With DFT-PBE, we obtain for the (100) surface of Fe3Ni2 in C2/m (17.4 Å film) a mean distance to the nearest neighbour of 2.408 Å, a distance between the film's outermost nuclei of 15.93 Å and a shortest distance between two atoms of 2.318 Å.
Calculations on TiNbGe4 in F222 with DFT-PBEsol (remark: doubtful: it includes the strain energy of another functional's geometry) yield an energy of formation of -0.4 eV per atom.
With DFT-PBE, we obtain for BaSn (001) in Cmcm, #63 (film thickness 9.5 Å) a surface energy of 0.5 J/m².
With HSEsol, we obtain for ScAlN2 in Pmm2 a computed band gap of 1.9 eV.
Calculations on a sheet of Al5GaSe3S3 with DFT-r2SCAN (remark: doubtful) yield an ionization potential of 6.1 eV.
Calculations on a neutral missing tantalum atom (next to 3 C and 1 N) in Ta2CN in P3m1, #156 (periodic cell with 36 atoms) with DFT-r2SCAN yield a density of states within about 0.4 eV of the Fermi level of 0.383 states/eV per atom.
With MACE-MPA-0 (machine-learned potential), we obtain for Sn2TiSiO8 in Pm, #6 a volume of 11 Å³ per atom.
Calculations on CsCuO in Cmcm, #63 with GLLB-SC yield a computed band gap of 3.3 eV.